First-principles data

GGA-PBEsol predicts that RhPt2Zn(10-10) surface (space group R-3m) (7.9 Å thick film) has a surface energy of 2.00 J/m2.
HSE predicts that Pd2Cu7 (space group P-31m) has a calculated band gap of 0.00 eV.
PET-MAD-S 1.6 (machine-learned potential) gives ordered Hf0.5Ti1.5Al (space group P-3m1) a formation energy of -0.36 eV/atom.
r²SCAN gives Sb_B in wurtzite BP (space group P63mc) (1/36 substitution) a lattice constant a of 3.225 Å, a lattice constant c of 5.319 Å, a mean distance from the doped site to its 4 nearest neighbours of 2.387 Å and a change in volume per atom of 2.568 %.
HSE gives Cl substituting for O (site 1 of 2) in LiBC2O4F2 (space group Cmcm) (1 in 16) a mean distance from the doped site to its nearest neighbour of 1.679 Å and a change in volume per atom of 21.23 %.
GGA-PBEsol predicts that YNiCuZn(11-20) surface (space group R3m) (4.1 Å thick film) has a surface energy of 1.49 J/m2.
HISS gives the (10-10) surface of Ti3Cu4Ge2 (space group P-62m) (21.2 Å film) (remark: doubtful: it includes the strain energy of another functional's geometry) a surface energy of 2.13 J/m2.
rev-vdW-DF2 gives IrAsTe (space group Pca21) a mean electron effective mass of 0.79 m_e.
r²SCAN+SOC gives the (11-20) surface of Na2CdSTe (space group P3m1) (6.8 Å film) an ionization energy of 4.89 eV.
r²SCAN+D3(BJ)-ATM gives N_O (site 4 of 4) in ordered ScTa0.5Nb0.5O4 (space group C2) (1/32 substitution) a calculated gap between filled and empty levels of 1.650 eV.
GGA-PBEsol gives PoGa2Se4 (space group I4/m) (remark: without LO-TO splitting) a highest zone-center phonon frequency of 279 cm-1.
HSE predicts that MgCuAs(10-10) surface (space group P63mc) (7.1 Å thick film) has a calculated band gap of 0.56 eV.
v2-sregTM predicts that Nd2O2S (space group P-3m1) has a largest spin moment on one atom of 2.760 μB.
vdW-DF2 gives a film with its surfaces parallel to the (11-20) planes of IrB (ca. 14 Å thick, outermost iridium exchanged for nickel) a density of states within about 0.2 eV of the Fermi level of 0.326 states/eV per atom.
GGA-PBEsol gives a vanadium atom occupying an In lattice site in A15 Nb3In (25% V substitution) a density of states within about 0.4 eV of the Fermi level of 1.055 states/eV per atom.
r²SCAN gives v_I^{×} in Ca2BiI (space group R-3m) (relative to the pure elements, supercell of 28 atoms) a formation energy of 3.94 eV.
GGA-PBEsol gives Y4Rh2Au (space group R-3m) a bulk modulus of 90 GPa.
r²SCAN+D3(BJ)-ATM gives Ba2RuO2Se2 (space group C2/m) a largest spin moment on one atom of 1.247 μB.
r²SCAN gives Ge_Sn^{×} (next to 3 C and 1 Ge) in Sn2Si6C5Ge3 (space group Pm) (periodic cell with 32 atoms) a density of states within about 0.4 eV of the Fermi level of 0.152 states/eV per atom.
GGA-PBEsol gives MgAg2Zn6 (space group C2/m) a volume of 15.0 Å³/atom.
GGA-PBEsol predicts that Ca6Pd5Ag (space group Cmmm) has an elastic Debye temperature of 246.8 K.
r²SCAN predicts that the (100) surface of Cd2HgS2Se (space group Cmc21) (18.9 Å film) has an ionization energy of 5.92 eV.
GGA-PBEsol gives Cr substituting for V in VPt3 (space group Pm-3m) (1 in 8) a substitution energy of 0.64 eV.
r²SCAN-L predicts that Nb_Ti in Ti2Ir6B (space group Fm-3m) (1/8 substitution) has a substitution energy of 0.80 eV.
MS-B86bl predicts that v_Te^{×} (site 1 of 4) in Cd4Hg3Se3Te4 (space group Cm) (periodic cell with 42 atoms) has a calculated gap between filled and empty levels of 0.174 eV.
r²SCAN predicts that Fe3Pt2Pd(001) surface (space group P2/m) (13.0 Å thick film) has a net magnetic moment of 1.76 μB/atom.
HSE predicts that v_Zr^{×} (14-fold site) in MgZr6N (space group P-1) (relative to the pure elements, supercell of 24 atoms) (remark: doubtful: it includes the strain energy of another functional's geometry) has a formation energy of 3.12 eV.
r²SCAN+rVV10 predicts that Cs2CaH4 (space group I4/mmm) has a hole mass (harmonic mean over directions) of 1.137 m_e.
DFT-LDA predicts that Ir_Rh in SrRhZnIn (space group R3m) (1/8 substitution) (remark: doubtful: it includes the strain energy of another functional's geometry) has a substitution energy of 0.35 eV.
r²SCAN gives v_Ta^{×} in HfTaPd6 (space group P63/mmc) (periodic cell with 48 atoms) a mean outward shift of the defect site's first shell of neighbours of 0.027 Å and a largest shift of a host atom of 0.037 Å.
GGA-PBEsol predicts that Nb2V3Al (space group R-3m) has a density of states within about 0.4 eV of the Fermi level of 1.062 states/eV per atom.
HSE predicts that Al2GeO5(001) surface (space group Cmcm) (14.2 Å thick film) has a calculated smallest direct gap of 5.401 eV.